Calculated properties

OH-terminated amorphous SiO<sub>2</sub> (4.1 OH nm⁻²), RuO4 adsorbed on a full inhibitor layer of CF3COOH (bound by CF3COOH + OH* → C2O2F3* + H2O; 3.4 per nm²), 1.45 nm² supercell by transition-state theory on optB88-vdW//r2SCAN+rVV10 (remark: not checked against measurements; one patch of a glass that a learned potential made; the slab has a lower form; with estimated vibrations) => Arrhenius activation energy of molecular desorption (250 °C) 0.38 eV, log10 of the rate constant of molecular desorption in s⁻¹ (150 °C) 10.9, log10 of the rate constant of molecular desorption in s⁻¹ (250 °C) 11.7, log10 of the rate constant of molecular desorption in s⁻¹ (350 °C) 12.3
InGaZnO<sub>4</sub> with an amorphous structure, Ga atom (neighbours O at 1.82, 1.86 and 1.90 Å; H at 1.60 Å; nearest metal In at 3.17 Å; 1.6 Å from the defect) at an O vacancy holding one H (charge 0; as H on metal; the missing O was bonded to 1 In, 1 Ga and 1 Zn; nearest metals Ga at 1.8 Å, In at 2.0 Å, Zn at 2.5 Å, Zn at 2.8 Å and Ga at 3.6 Å) by HSE06 on r2SCAN geometries (remark: a learned potential made the glass; it may ionize in a larger cell; this form is never the stable one in HSE06) => net s spin on the atom (in its PAW sphere) -0.004 electrons, net p spin on the atom (in its PAW sphere) 0.004 electrons, net d spin on the atom (in its PAW sphere) 0.010 electrons